First-principles data

At the RPBE//rev-vdW-DF2 level, the reaction HfCp2(NH)Cl* → HfCp2Cl* + NH* on Hf/N-terminated HfN(100) (remark: a lower path, on which other bonds change too, may exist; the barrier may be too low, as DFT didn't follow the whole path; the barrier may be far too high, as the path may not begin at the reactant's lowest pose) shows a forward activation barrier from the adsorbed reactant of 1.65 eV.